DFT results

## a-InGaZnO4 with OH coverage of 6.9 nm⁻², Ti atom (in Cl2HOTi; bonded to O and 2 Cl, and to 2 O of the surface) of the adsorbed product of the step O-TiCl3* + H2O → O-TiCl2(OH)* + HCl (earlier: TiCl4 binds at O-H and loses Cl as HCl), coverage = 0.86/nm2
r²SCAN+rVV10 results
remark: one small patch, and a learned potential made the glass; the surface is metastable, as it has a lower form; the product may have lower forms
r(Ti-O): 2.00 angstrom
min. Ti-Cl bond distance: 2.25 angstrom
longest Ti–Cl bond length: 2.31 angstrom
shortest Ti–O bond length to the surface: 1.73 angstrom
d_max(Ti–O_surf): 2.01 angstrom
Δz above the uppermost heavy atom of the adsorbate-free surface: 0.3 angstrom